Simulation summary

Formula & Symmetry & Case & experiment & Method & Computed band-gap energy [eV] \\
\hline
monoclinic SrCaCdTeO$_{6}$ & Cm & on the lattice of SrCaMgTeO6 & - & HSEsol+SOC & 4.31 \\
tetragonal Nb$_{4}$Mn & I4/m & +1% biaxial strain in the (001) plane & - & DFT (PBEsol) & 0.00 \\
rhombohedral MoV$_{2}$C$_{2}$ & R-3m & on the lattice of TiV2C2 & - & hybrid DFT (HSE06) & 0.00 \\
4H-germanium & - & +3.6% biaxial strain in the (11-20) plane, other dimensions held & - & HSE12s & 0.00 \\
SrAl4O7 & C2/c & -2% uniaxial strain along [010] & SrAl4O7 (C2/c): optical gap = 5.11 eV (powder, doped with 15% Dy3+, combustion synthesis, UV absorption) & DD-r²SCANH & 7.87 \\
monoclinic In$_{3}$Se$_{2}$S$_{2}$ & C2/m & - & - & HSEsol & 0.00 \\
Sr4ZnAl & P4/mmm & on the lattice of Ca4ZnAl & - & hybrid DFT (HSE06) & 0.00 \\
triclinic ZnGaAlSeTe$_{3}$ & P1 & on the lattice of ZnInAlSeTe3 & - & HSE12 & 2.49 \\
tetragonal TaNbW$_{6}$ & P4/mmm & - & - & mBEEF & 0.00 \\
hexagonal YSH & P6$_{3}$/mmc & +2% biaxial strain in the (11-20) plane & - & SCAN0 & 3.88 \\
monoclinic InGa$_{3}$P$_{4}$ & Pm & - & - & hybrid DFT (HSE06) & 1.83 \\
rhombohedral CoIr$_{3}$Sb$_{4}$Se$_{4}$ & R3 & - & - & BLYP+U & 0.74 \\
Ti2As & I4/mmm & - & - & HISS & 0.00 \\
GaCl2I & P-1 & at 0.5 GPa & - & r²SCAN+D3(BJ) & 3.45 \\
monoclinic BaSr$_{3}$Cd$_{2}$Sb$_{4}$ & Cm & - & - & hybrid DFT (HSE06) & 1.14 \\
rhombohedral Na$_{2}$PbSnCl$_{6}$ & R3 & -3% uniaxial strain along [0001] & - & PBE0 & 5.03 \\